{"compound": "amorphous HfO2 with 6.7 OH per nm²", "system": "reaction CoCp(CO)2 → Co(C5H5)(CO)* + CO (CoCp(CO)2 = dicarbonyl(cyclopentadienyl)cobalt), 1.19 nm² cell, gas at 10 Pa", "method": "transition-state theory on r2SCAN+rVV10", "remark": "not checked against measurements; one patch of a glass that a learned potential made; other bonds change too", "E_a for desorption of the gaseous product (Arrhenius, 250 °C) [eV]": 0.19, "log10 of the frequency factor for desorption of the gaseous product in s⁻¹ at 250 °C": 14.7, "log10(k_des/s⁻¹) of the gaseous product at 250 °C": 12.8}